{"compound": "BaB₂GeO₆", "space_group": "R3̄", "method": "PBEsol", "incompressibility [GPa]": 119}
{"compound": "SrGe2O5", "space_group": "C2/c", "system": "In substituting for Ge (6-fold site), 1 in 8", "method": "PBEsol", "total magnetization of the cell [Bohr magnetons]": 1, "largest local magnetic moment (spin contribution) [Bohr magnetons]": 0.212}
{"compound": "SrMgZn₂", "space_group": "R3̄m", "method": "LDA", "theoretical bandgap [eV]": 0.00}
{"compound": "BaPb₃Ca₄Te₈", "space_group": "I4/mmm", "method": "r2SCAN", "hole conductivity effective mass (directional harmonic mean) [m_e]": 0.179, "energy of mixing ΔE_mix (reference states: BaCaTe₂ and PbCaTe₂, both in space group P4/mmm) [meV per atom]": 6.154}
{"compound": "ZnCu3O4", "space_group": "Pm-3m", "method": "PBEsol", "incompressibility [GPa]": 201}
{"compound": "TaMoSiC₃", "space_group": "Cm", "method": "PET-OMAD-S (machine-learned potential)", "Voigt–Reuss–Hill shear modulus [GPa]": 63.12, "E_VRH [GPa]": 172.5, "Poisson's ratio from the Hill-averaged bulk and shear moduli": 0.367, "polycrystalline longitudinal sound velocity [km s⁻¹]": 6.252, "transverse sound velocity vt of the polycrystalline aggregate [km s⁻¹]": 2.869, "Debye temperature from elastic wave velocities [K]": 416.9}
{"compound": "V₂CrMn", "space_group": "Fm3̄m", "system": "Nᵢ×, 32 atoms per supercell", "method": "PBEsol", "DOS within ~0.4 eV of EF [states/eV per atom]": 0.676}
{"compound": "Mg2VI6", "space_group": "P-1", "system": "S substituting for I (next to 3 Mg), 1 in 24", "method": "BEEF-vdW", "substitutional energy [eV]": 0.66}
{"compound": "Mo₃ReS₄Se₄", "space_group": "P3m1", "system": "Te_Se (site 3 of 4), 1 out of 12", "method": "GFN1-xTB (tight binding)", "remark": "doubtful: it relaxed to a cell whose proportions differ from the given one's by over 8%", "DOS within ~0.4 eV of EF [states/eV per atom]": 0.388}
{"compound": "Al2PAs", "space_group": "P1", "system": "neutral H interstitial, 32-atom cell, from the pure elements", "method": "AM05", "remark": "doubtful: it includes the strain energy of another functional's geometry", "E_f [eV]": 2.08}
{"compound": "Nb₄W₂Mo₃(112̄0)", "space_group": "P3̄m1", "system": "6.8 Å thick film", "method": "r2SCAN", "WF [eV]": 4.68}
{"compound": "ZrGeSSe₃", "space_group": "Cmc2₁", "system": "Y_Zr, 1 out of 6", "method": "MACE-MPA-0+D3(BJ) (machine-learned potential)", "substitutional energy [eV]": -0.23}